{"compound": "GaSb-I", "system": "P on the Ga site, electrically neutral", "method": "r2SCAN + T-matrix and Boltzmann transport", "remark": "this method missed its lab check; rough, as its electronic state depends on the k-points", "defect density required to reduce the lattice thermal conductivity by 10% at room temperature [cm^-3]": 9.1e+17, "defect density required to reduce the lattice thermal conductivity by 50% at room temperature [cm^-3]": 2.7e+19}
{"compound": "[Ru(C3H4N2)(OH)(H2O)4]+ in water", "system": "octahedral, singlet, ligand bound by 1 ring N, protonated at ring N; ligand, in any protonation state: pyrazole", "method": "B3LYP-D4/C-PCM with no outer waters", "r(O–H) for the most positive H [Å]": 0.972, "zero-point energy [kJ/mol]": 489.1, "co-ordination number of the ruthenium centre": 6}
{"compound": "gas-phase proton-transfer reaction WCl6 + CH3OH → W(CH3O)Cl5 + HCl", "method": "transition-state theory with Eckart tunneling on ωB97M-V//ωB97X-D3(BJ) (ωB97X-V for some structures)", "remark": "this method missed its lab check on rates; part of the path wasn't followed, so the barrier may be higher", "log10 of the per-collision reaction probability at 100 °C in the high-pressure limit": -13.1, "log10 of the per-collision reaction probability at 200 °C in the high-pressure limit": -11.2, "log10 of the per-collision reaction probability at 300 °C in the high-pressure limit": -10.0, "log10 of the per-collision reaction probability at 400 °C in the high-pressure limit": -9.1}
{"compound": "Mg on Ga's site with added H near the interface of amorphous Al2O3 on amorphous InGaZnO4", "system": "2.3 Å into the amorphous InGaZnO4 from interface 1", "method": "r²SCAN", "remark": "one site in one model; includes a wider rearrangement of the stack; not checked against measurements", "energy required to remove the H atom to a free neutral atom at fixed defect charge +1 [eV]": 3.97, "Eb(H) at EF = EV of a-InGaZnO4 (vs. free H atom, Eb > 0 means bound) [eV]": 4.80}
{"compound": "sinoite (Si2N2O)", "system": "interstitial H atom complexed with a N-on-O antisite, charge state -1, total spin 1/2, point group approx. Cs", "method": "HSE06", "remark": "this charge is never the stable one", "total spin population on the H atoms [electrons]": 0.09, "total spin population on the N atoms [electrons]": 0.29, "total spin population on the O atoms [electrons]": 0.09, "total spin population on the Si atoms [electrons]": 0.53}
{"compound": "protolysis reaction NbCl5(g) + CH3CH(CH3)OH(g) → Nb(CH3CH(CH3)O)Cl4(g) + HCl(g)", "method": "transition-state theory with Eckart tunneling on r2SCAN-D4//ωB97X-D3(BJ)", "remark": "the same calculation in ωB97M-V missed its lab check on rates; overstated, as the saddle lies below the reactants", "log10(k∞/cm³ molecule⁻¹ s⁻¹) at 100 °C": -12.5, "log10(k∞/cm³ molecule⁻¹ s⁻¹) at 200 °C": -13.1, "log10(k∞/cm³ molecule⁻¹ s⁻¹) at 300 °C": -13.4, "log10(k∞/cm³ molecule⁻¹ s⁻¹) at 400 °C": -13.6}
{"compound": "surface reaction COOH_ads → COH_ads + O_ads on single-crystal Mo(110)", "method": "r2SCAN+rVV10//rev-vdW-DF2", "remark": "the same calculation in rev-vdW-DF2 missed its lab check", "intrinsic activation energy of the surface step, from the adsorbed reactant [eV]": 0.38}
{"compound": "a-HfO2 (6.7 OH/nm²)", "system": "reaction O-H* + MoO2Br2 → O-MoOBr2(OH)*, surface cell area 1.19 nm², p = 10 Pa", "method": "transition-state theory on r2SCAN+rVV10", "remark": "this method missed its lab check on sticking probabilities; one patch of a glass that a learned potential made; the product can fall back, so it assumes a further step that takes 1 s", "log10 of the net rate per site in s⁻¹ at 150 °C, for this reaction in the absence of competing ones": -4.0, "log10 of the net rate per site in s⁻¹ at 250 °C, for this reaction in the absence of competing ones": -3.1, "log10 of the net rate per site in s⁻¹ at 350 °C, for this reaction in the absence of competing ones": -2.6, "log10 of the net rate per site in s⁻¹ at 450 °C, for this reaction in the absence of competing ones": -3.2}
{"compound": "4H-SiC", "space_group": "#186", "system": "interstitial F atom complexed with Cl on the C site, charge-state-specific ground-state geometry", "method": "HSE06", "remark": "not checked against measurements", "change in defect formation energy at -1.5% volumetric strain under hydrostatic deformation, charge state 0 [meV]": 432, "change in defect formation energy at +1.5% volumetric strain under hydrostatic deformation, charge state 0 [meV]": -424, "formation enthalpy change of the defect in charge state 0 with -2% equibiaxial strain in the (001) plane [meV]": 992, "formation enthalpy change of the defect in charge state 0 with +2% equibiaxial strain in the (001) plane [meV]": -1058, "formation energy at -1% strain under [100] uniaxial stress relative to the unstrained crystal, charge state 0, energetically most favourable orientation [meV]": 161, "formation energy at +1% strain under [100] uniaxial stress relative to the unstrained crystal, charge state 0, energetically most favourable orientation [meV]": -245}
{"compound": "single chromium adatom on suspended monolayer ZrS2 (1T polytype) without defects", "system": "initial adsorption site, periodic layer of 48 atoms per supercell", "method": "HSE06+rVV10 on r2SCAN+rVV10 geometries", "HOMO energy relative to the vacuum level on the atom's side [eV]": -5.17, "lowest unoccupied eigenvalue aligned to the electrostatic vacuum potential on the atom's side [eV]": -4.84}
{"compound": "Ni3Sn", "space_group": "P63/mmc", "method": "LAK", "remark": "not checked against measurements", "areal ballistic conductance for transport normal to the (0001) plane [×10¹⁵ S/m²]": 0.821, "areal ballistic conductance for transport normal to the (10-10) plane [×10¹⁵ S/m²]": 0.439, "areal ballistic conductance for transport normal to the (11-20) plane [×10¹⁵ S/m²]": 0.459, "areal ballistic conductance for transport normal to the (10-11) plane [×10¹⁵ S/m²]": 0.667, "direction-averaged specific Sharvin conductance [×10¹⁵ S/m²]": 0.586}
{"compound": "unmodified TiN (100) surface", "system": "ordered monolayer of the phosphonic acid C6H7O3P (R-PO(OH)2 → RPO3* + H2, R = phenyl), Γ = 3.2 molecules nm⁻², 2/cell", "method": "optB88-vdW on rev-vdW-DF2 geometries", "remark": "this kind of calculation missed its lab check; such changes were mostly too negative; noisy by about 0.05 eV", "work function shift relative to the uncoated surface [eV]": 0.61}
{"compound": "hydroxylated monoclinic ZrO2(-111), with 4.5 bridging OH per nm²", "system": "surface Zr atom (bonded to 7 O, and to O of the adsorbate; 1.9 Å below the adsorbate-free surface's top heavy atom) beside reacted H2O2 (split into HO2 (on Zr) and H (on O)), coverage 0.75 per nm²", "method": "HSE06 ΔSCF on r2SCAN+rVV10 geometries", "remark": "its lab check passed, but had no case like this; other products may be lower; less sure for a transition metal in a compound", "Zr 3d5/2 BE shift from the substrate signal [eV]": 0.24}
{"compound": "V_O containing one H in amorphous In_2Ga_3Zn_1O_x", "system": "q = +1, H–Ga = 1.63 Å, nearest O at 2.54 Å from H", "method": "r²SCAN", "remark": "a learned potential made the glass; this method's wavenumbers just missed their lab check", "highest H vibrational frequency in the harmonic approximation [1/cm]": 1590, "net atomic charge of H from Bader analysis [e]": -0.46}
{"compound": "an isolated pair of neutral Ag and Pt atoms", "system": "lowest electronic state found, relative to the separate atoms", "method": "scalar-relativistic ωB97M-V", "remark": "not checked against measurements; lacks spin-orbit coupling, which matters here", "interatomic potential at 1.1 Å [eV]": 178.8, "interatomic potential at 1.2 Å [eV]": 115.6, "interatomic potential at 1.3 Å [eV]": 74.61, "interatomic potential at 1.4 Å [eV]": 47.88, "interatomic potential at 1.5 Å [eV]": 30.50, "interatomic potential at 1.6 Å [eV]": 19.07}
{"compound": "bare W(110) vs. methylated amorphous SiO2 standing in for SiOCH, σ(Si-CH3) = 2.8 nm⁻², σ(OH) = 1.4 nm⁻²", "system": "initial uptake of pentakis(dimethylamido)tantalum after the inhibitor aniline (100 Pa; a full layer wherever it stays), precursor supplied at 10 Pa", "method": "transition-state theory on optB88-vdW//r2SCAN+rVV10 (no better than guessing on published processes)", "remark": "r2SCAN+rVV10 missed its lab check on sticking probabilities; first steps on ideal surfaces, not a film's selectivity; one patch of a glass that a learned potential made; the slab may have a lower form; this approach missed its lab check on selectivity; uptake on SiOCH is rough; uptake on W(110) is rough", "log10 of the ratio of the uptake rate on W(110) to that on SiOCH at 150 °C": -4.1, "log10 of the ratio of the uptake rate on W(110) to that on SiOCH at 250 °C": -5.3, "log10 of the ratio of the uptake rate on W(110) to that on SiOCH at 350 °C": -6.0}
{"compound": "fluorinated rutile SnO2(110), with 9.3 F per nm²", "system": "reaction Sn* + 4 F* + 3 H2(g) → Sn vacancy + SnH3F(g) + 3 HF(g) at a top Sn atom (originally bonded to 5 O and 1 F), 1.29 nm² cell", "method": "RPBE//r2SCAN+rVV10", "remark": "r2SCAN+rVV10 missed its lab check on which materials etch; sensitive to the slab's thickness", "total reaction energy per atom removed [eV]": 3.48}
{"compound": "gas-phase reaction CH3N(CH3)CCH → CH3NCCH + CH3", "method": "ωB97M-V//PBE0-D3(BJ)", "ΔHr(T = 298 K) [kJ/mol]": 281.0}
{"compound": "orthorhombic Hf0.5Zr0.5O2 between TiN(111) electrodes with 5.6 more O per nm²", "system": "O atom (bonded to 1 B at 1.49 Å, 3 Hf at 2.17 to 2.27 Å and 1 Zr at 2.65 Å; bonded to the added B; 2.6 Å into the orthorhombic Hf0.5Zr0.5O2 from the electrode's outer plane that the polarization points towards) at interstitial B (1.6 Å into the orthorhombic Hf0.5Zr0.5O2 from the electrode's outer plane that the polarization points towards) in a stack", "method": "PBEsol ΔSCF on r2SCAN geometries", "remark": "atoms' shifts narrowly missed their lab check; one small model of the interface; the oxide has a head-to-head domain wall; includes a wider rearrangement of the stack; atoms move off their sites; a final state screened by an electron from the metal, up to 1 eV under the poorly screened one; the oxide's binding energies are probably too high", "O 1s core-electron binding energy (CEBE) from the Fermi level, with one-line calibration to experiment [eV]": 532.21}
{"compound": "a-InGaZnO4", "system": "Zn atom (bonded to 4 O; to 5 O without the defect; 3.06 Å from the defect) at an O vacancy (charge +2; the missing O was bonded to 2 In and 1 Ga; nearest metals Ga at 2.4 Å, In at 2.5 Å, In at 2.5 Å, Ga at 3.0 Å and Zn at 3.1 Å)", "method": "r²SCAN", "remark": "such values missed their lab check; a learned potential made the glass", "zinc-67 quadrupolar coupling C_Q [MHz]": 30.8, "quadrupolar asymmetry": 0.68}
{"compound": "amorphous In-Ga-Zn-O (In:Ga:Zn = 4:2:3)", "system": "O atom (bonded to 3 In; 3.43 Å from the defect) at interstitial H (charge +1; as a hydroxyl; nearest metals Zn at 2.4 Å, In at 2.4 Å, In at 2.7 Å, In at 2.8 Å and In at 3.0 Å)", "method": "r²SCAN", "remark": "such values missed their lab check; a learned potential made the glass", "¹⁷O QCC (C_Q) [MHz]": 4.81, "quadrupolar asymmetry": 0.33}
{"compound": "Ce-alloyed polar Pca2₁ HfO2 with Ce on 6.25% of cation sites", "system": "Hf30Ce2O64 SQS (one configuration), (111) film strained biaxially by -1%, collective polarization reversal with role reversal of polar and spacer layers", "method": "PBEsol", "remark": "not checked against measurements; another path to the same state is lower", "energy barrier to polarisation reversal, ΔEb [meV per formula unit]": 73.1}
{"compound": "beta-Si3N4", "space_group": "#176", "system": "interstitial O atom, N↑ − N↓ equivalent to 1 μB at q = +1 and 0 μB at q = 0, higher-lying local minimum at q = 0", "method": "DD-r2SCAN", "remark": "such barriers missed their lab check, and real ones can be far lower", "ΔEb for h⁺ capture (Marcus), initial charge state 0 [eV]": 0.01}
{"compound": "pristine Ru(0001)", "system": "reaction Hf(OtBu)4 → C16H35HfO4* + H* (by C-H scission; Hf(OtBu)4 = tetrakis(tert-butoxo)hafnium) at a full inhibitor layer of aniline (bound by aniline → C6H6N* + ½ H2; 1.9 per nm²), lateral cell area: 1.57 nm²", "method": "rev-vdW-DF2//r2SCAN+rVV10", "remark": "not checked against measurements", "ETS − E(separated reactants) [eV]": 0.14, "transition-state energy relative to the adsorbed state [eV]": 1.06, "TS energy on the inhibited surface relative to that on the uninhibited surface, each at its best site [eV]": 1.69, "E(adsorbed products) − E(separated reactants) [eV]": -0.36}
{"compound": "cleavage of adsorbed CH3NH into adsorbed CH2NH and one H adatom on the Si-terminated (021) face of TiSi2 in the C49 structure (lattice constants ordered a < c < b)", "method": "rev-vdW-DF2", "remark": "not checked against measurements; the surface itself rearranges", "reaction energy for separately adsorbed reactants and products [eV]": 0.58}
{"compound": "gaseous NiCl2(NH3)⁻", "system": "doublet, anion of: amminedichloronickel", "method": "ωB97X-D3(BJ)", "zero-point energy correction [eV]": 1.068, "harmonic wavenumber of the lowest-frequency vibration [1/cm]": 51, "highest vibrational frequency in the harmonic approximation [1/cm]": 3648}
{"compound": "gas-phase reaction Sn(OEt)2 → Sn(OEt) + OEt", "method": "a collision-limit estimate on PBE0-D3(BJ)", "remark": "not checked against measurements", "log₁₀ of the upper-bound high-pressure-limit rate coefficient in s⁻¹ at 200 °C": -15.9, "log₁₀ of the upper-bound high-pressure-limit rate coefficient in s⁻¹ at 300 °C": -9.7, "log₁₀ of the upper-bound high-pressure-limit rate coefficient in s⁻¹ at 400 °C": -5.2}
{"compound": "AlN(10-10), starting from the clean surface, with 3.2 N per nm² each exchanged for 3 F", "system": "reaction N(surface) + 3 HF(g) → 3 F(surface) + NH3(g), lateral cell area of 0.93 nm²", "method": "rev-vdW-DF2//r2SCAN+rVV10", "remark": "not checked against measurements", "ΔEr averaged over coverage from 0 to this value [eV]": -5.70, "coverage-averaged reaction energy, 2.2 nm⁻² → this coverage [eV]": -4.84}
{"compound": "gas-phase dissociation SnMe(OH)3 → Sn(OH)3 + CH3", "method": "CCSD(T)//ωB97X-D3(BJ)", "remark": "not checked against measurements", "BDE(0 K) [eV]": 3.00}
{"compound": "Ru2Al3", "space_group": "I4/mmm", "system": "Si on Al's site, the 2a Al site", "method": "LAK + defect scattering theory", "remark": "not checked against measurements", "Δρ0,avg/c in the dilute limit [μΩ cm per at.%]": 2.13}
{"compound": "a Ge dangling bond (backed by three O) near the interface of nitrided GeO2 on Ge(001)", "system": "5.1 Å into the amorphous GeO2 from interface 1, total charge 0, reaction: Ge• + H2 → Ge-H + H", "method": "RPBE", "remark": "one path at one site in one model; the end was held apart, and is no minimum; a doubtful saddle; no saddle lies above both ends; not checked against measurements", "reverse activation energy [eV]": 0.00}
{"compound": "the fcc Rh(111) / 3.6 N atoms per nm² / fcc Rh(111) junction", "system": "listed from the bottom up, close-packed rows parallel, the two leads aligned", "method": "r²SCAN", "remark": "this method missed its lab check; an idealized interface; it has moments that may be an artifact", "interface-stack work of separation, weakest plane [J m⁻²]": 3.25}